First-principles data

compound; case; theory; remark; Arrhenius activation energy at 250 °C, relative to the adsorbed state [eV]; log10 A (s⁻¹), reaction from the adsorbed state, 250 °C; log10 of the surface reaction rate constant relative to the adsorbed state, k in s⁻¹, T = 250 °C; log10 of the rate constant of the reverse reaction in s⁻¹ at 250 °C; log10 of the fraction of impinging molecules that react at 250 °C
amorphous SiO2 dried to 1.4 free OH per nm², with strained Si atoms exposed; "reaction HfCl4 → HfCl3* + Cl* at a full inhibitor layer of aniline (bound by aniline → C6H6N* + H*; 1.4 per nm²), less one molecule per cell,, cell footprint 1.45 nm², gas pressure set to 10 Pa"; transition-state theory on r²SCAN+rVV10; "not checked against measurements; one patch of a glass that a learned potential made; the slab has a lower form; with estimated vibrations"; 0.61; 13.1; 7.2; -11.0; 0.0